Simulation summary

## gas-phase protolysis MoO2Cl2 + CH3CH(CH3)OH → MoO2(CH3CH(CH3)O)Cl + HCl
transition-state theory with Eckart tunneling on r2SCAN-D4//ωB97X-D3(BJ) results
remark: the same calculation in ωB97M-V missed its lab check on rates
log10 of the rate constant in cm³ molecule⁻¹ s⁻¹ (100 °C, high-pressure limit): -16.6
log10 of the rate constant in cm³ molecule⁻¹ s⁻¹ (200 °C, high-pressure limit): -16.3
log10 of the rate constant in cm³ molecule⁻¹ s⁻¹ (300 °C, high-pressure limit): -16.2
log10 of the rate constant in cm³ molecule⁻¹ s⁻¹ (400 °C, high-pressure limit): -16.0

## gas-phase reaction Ru(chd)(CO)2 + SiH3OH → RuH(OSiH3)(chd)(CO)2, second reactant: a molecular model of a lone silanol, in its smallest model; surface modeled: silica; chd: 1,3-cyclohexadiene
transition-state theory with Eckart tunneling on r2SCAN-D4//ωB97X-D3(BJ) results
remark: not checked against measurements
log10 of the rate constant in cm³ molecule⁻¹ s⁻¹ (100 °C, high-pressure limit): -24.7
log10 of the rate constant in cm³ molecule⁻¹ s⁻¹ (200 °C, high-pressure limit): -22.8
log10 of the rate constant in cm³ molecule⁻¹ s⁻¹ (300 °C, high-pressure limit): -21.5
log10 of the rate constant in cm³ molecule⁻¹ s⁻¹ (400 °C, high-pressure limit): -20.5

## gas-phase abstraction Si(CH3)3(N(CH3)2) + H → Si(CH2)(CH3)2(N(CH3)2) + H2
transition-state theory with Eckart tunneling on r2SCAN-D4//ωB97X-D3(BJ) results
log10 of the rate constant in cm³ molecule⁻¹ s⁻¹ (100 °C, high-pressure limit): -11.7
log10 of the rate constant in cm³ molecule⁻¹ s⁻¹ (200 °C, high-pressure limit): -11.5
log10 of the rate constant in cm³ molecule⁻¹ s⁻¹ (300 °C, high-pressure limit): -11.4
log10 of the rate constant in cm³ molecule⁻¹ s⁻¹ (400 °C, high-pressure limit): -11.3

## Al(CH2)(CH3)Cl + CH4 abstraction channel of the gas-phase Al(CH3)2Cl + CH3 reaction
transition-state theory with Eckart tunneling on PW6B95-D3(BJ)//ωB97X-D3(BJ) results
log10 of the rate constant in cm³ molecule⁻¹ s⁻¹ (100 °C, high-pressure limit): -17.3
log10 of the rate constant in cm³ molecule⁻¹ s⁻¹ (200 °C, high-pressure limit): -16.5
log10 of the rate constant in cm³ molecule⁻¹ s⁻¹ (300 °C, high-pressure limit): -15.9
log10 of the rate constant in cm³ molecule⁻¹ s⁻¹ (400 °C, high-pressure limit): -15.4

## gas-phase protolysis MoOCl4 + (CH3)3CNH2 → MoO((CH3)3CNH)Cl3 + HCl
transition-state theory with Eckart tunneling on r2SCAN-D4//ωB97X-D3(BJ) results
remark: the same calculation in ωB97M-V missed its lab check on rates
log10 of the rate constant in cm³ molecule⁻¹ s⁻¹ (100 °C, high-pressure limit): -18.2
log10 of the rate constant in cm³ molecule⁻¹ s⁻¹ (200 °C, high-pressure limit): -17.6
log10 of the rate constant in cm³ molecule⁻¹ s⁻¹ (300 °C, high-pressure limit): -17.2
log10 of the rate constant in cm³ molecule⁻¹ s⁻¹ (400 °C, high-pressure limit): -16.9

## the gas-phase silylation GeCl4 + SiHCl3 → GeCl3SiCl3 + HCl
transition-state theory with Eckart tunneling on PBE0-D3(BJ)//ωB97X-D3(BJ) results
remark: not checked against measurements
log10 of the rate constant in cm³ molecule⁻¹ s⁻¹ (100 °C, high-pressure limit): -47.6
log10 of the rate constant in cm³ molecule⁻¹ s⁻¹ (200 °C, high-pressure limit): -40.7
log10 of the rate constant in cm³ molecule⁻¹ s⁻¹ (300 °C, high-pressure limit): -36.1
log10 of the rate constant in cm³ molecule⁻¹ s⁻¹ (400 °C, high-pressure limit): -32.8

## the gas-phase abstraction MoCl4 + SiH3 → MoCl3 + SiH3Cl
transition-state theory with Eckart tunneling on PW6B95-D3(BJ)//ωB97X-D3(BJ) results
remark: not checked against measurements; in ωB97M-V at 300 °C it's limited by collisions, so only an upper bound; overstated, as the saddle lies below the reactants
log10 of the rate constant in cm³ molecule⁻¹ s⁻¹ (100 °C, high-pressure limit): -9.4
log10 of the rate constant in cm³ molecule⁻¹ s⁻¹ (200 °C, high-pressure limit): -9.4
log10 of the rate constant in cm³ molecule⁻¹ s⁻¹ (300 °C, high-pressure limit): -9.8
log10 of the rate constant in cm³ molecule⁻¹ s⁻¹ (400 °C, high-pressure limit): -10.3

## the gas-phase reaction CH3CH2SH + SiH(NH2)3 → H2 + Si(NH2)3(SCH2CH3), second reactant: a molecular model of a hydride on nitride; surface modeled: silicon nitride
transition-state theory with Eckart tunneling on CCSD(T)//ωB97X-D3(BJ) results
remark: not checked against measurements
log10 of the rate constant in cm³ molecule⁻¹ s⁻¹ (100 °C, high-pressure limit): -38.0
log10 of the rate constant in cm³ molecule⁻¹ s⁻¹ (200 °C, high-pressure limit): -33.3
log10 of the rate constant in cm³ molecule⁻¹ s⁻¹ (300 °C, high-pressure limit): -30.2
log10 of the rate constant in cm³ molecule⁻¹ s⁻¹ (400 °C, high-pressure limit): -28.0

## the gas-phase silylation Mo(CH2CHCH2)Cp(CO)2 + SiH4 → Mo(CH2CHCH2)(SiH3)(CO)2 + CpH
transition-state theory with Eckart tunneling on PBE0-D3(BJ)//ωB97X-D3(BJ) results
remark: not checked against measurements
log10 of the rate constant in cm³ molecule⁻¹ s⁻¹ (100 °C, high-pressure limit): -44.5
log10 of the rate constant in cm³ molecule⁻¹ s⁻¹ (200 °C, high-pressure limit): -37.8
log10 of the rate constant in cm³ molecule⁻¹ s⁻¹ (300 °C, high-pressure limit): -33.4
log10 of the rate constant in cm³ molecule⁻¹ s⁻¹ (400 °C, high-pressure limit): -30.3

## the gas-phase oxidative addition RhH(CO)3 + HI → RhH2I(CO)3
transition-state theory with Eckart tunneling on PBE0-D3(BJ)//ωB97X-D3(BJ) results
remark: the same calculation in ωB97M-V missed its lab check on rates; part of the path wasn't followed, so the barrier may be higher; overstated, as the saddle lies below the reactants; may be far slower at low pressure
log10 of the rate constant in cm³ molecule⁻¹ s⁻¹ (100 °C, high-pressure limit): -10.5
log10 of the rate constant in cm³ molecule⁻¹ s⁻¹ (200 °C, high-pressure limit): -11.1
log10 of the rate constant in cm³ molecule⁻¹ s⁻¹ (300 °C, high-pressure limit): -11.4
log10 of the rate constant in cm³ molecule⁻¹ s⁻¹ (400 °C, high-pressure limit): -11.7

## gas-phase reaction HfCp2Cl2 + Si(OH)(NH2)3 → Hf(OSi(NH2)3)Cp2Cl + HCl, second reactant: a molecular model of a silanol on nitride; surface modeled: silicon nitride
transition-state theory with Eckart tunneling on PW6B95-D3(BJ)//ωB97X-D3(BJ) results
remark: not checked against measurements; overstated, as the saddle lies below the reactants
log10 of the rate constant in cm³ molecule⁻¹ s⁻¹ (100 °C, high-pressure limit): -15.9
log10 of the rate constant in cm³ molecule⁻¹ s⁻¹ (200 °C, high-pressure limit): -16.0
log10 of the rate constant in cm³ molecule⁻¹ s⁻¹ (300 °C, high-pressure limit): -16.1
log10 of the rate constant in cm³ molecule⁻¹ s⁻¹ (400 °C, high-pressure limit): -16.2

## HfI4 + Si2H6 → HfHI3 + SiH3SiH2I (gas-phase ligand exchange)
transition-state theory with Eckart tunneling on r2SCAN-D4//ωB97X-D3(BJ) results
remark: not checked against measurements
log10 of the rate constant in cm³ molecule⁻¹ s⁻¹ (100 °C, high-pressure limit): -28.2
log10 of the rate constant in cm³ molecule⁻¹ s⁻¹ (200 °C, high-pressure limit): -25.3
log10 of the rate constant in cm³ molecule⁻¹ s⁻¹ (300 °C, high-pressure limit): -23.4
log10 of the rate constant in cm³ molecule⁻¹ s⁻¹ (400 °C, high-pressure limit): -22.0